First-principles data

With ωB97M-V/SMD//B3LYP-D4, we obtain for the second transition state in the aqueous cleavage of the Y-O bond of Y(OH)2(H2O)-OY(OH)2(H2O) (a cluster model of Y2O3) by HF with H3O⁺ (3 further explicit waters, etchant at 1 mol/L, its parts already together, a path on which the metal first binds the new group; at this point: 2 H transfers) an Y-O WBO (bond to leaving group) of 0.23, an IAO charge on the central Y atom of 1.57 e and a net atomic charge of the leaving O from IAO population analysis of -0.69 e.
With ωB97M-V/SMD//B3LYP-D4, we obtain for the second transition state of Y-O bond breaking during aqueous etching of Y2O3 with HCl (modeled by the Y(OH)2(H2O)-OY(OH)2(H2O) cluster) (3 further explicit waters, etchant at 1 mol/L, its parts already together, a path on which the metal first binds the new group; at this point: Y-O breaks) an Y-O WBO (bond to leaving group) of 0.09, an IAO charge on the central Y atom of 1.35 e and a net atomic charge of the leaving O from IAO population analysis of -0.87 e.